[RPBE//r2SCAN+rVV10] α-AlF3(01-12) at its sixfold site, ligand transfer F* + BBr3 → Br* + BFBr2, which hands Br to a top Al atom (originally bonded to 6 F), 1.92 nm² cell (remark: not checked against measurements): energy of the deepest minimum found relative to the separated reactants = -0.11 eV, reaction energy from the strongest-bound state located to the separated products = -0.02 eV
[RPBE//r2SCAN+rVV10] (100) surface of β-ZrF4, ligand transfer F* + TiBr4 → Br* + TiFBr3, which hands Br to a top Zr atom (originally bonded to 6 F), 1.54 nm² surface cell (remark: not checked against measurements): energy of the deepest minimum found relative to the separated reactants = 0.88 eV, reaction energy from the strongest-bound state located to the separated products = -0.67 eV
[RPBE//r2SCAN+rVV10] (-111) HfF4 surface, ligand transfer F* + HCl → Cl* + HF, which hands Cl to a top Hf atom (originally bonded to 6 F), 1.78 nm² surface cell (remark: not checked against measurements): energy of the deepest minimum found relative to the separated reactants = 0.16 eV, reaction energy from the strongest-bound state located to the separated products = 0.14 eV